Calculated properties

GaScO3 in #161
functional: DFT-PBE
electron effective mass: 0.49 electron masses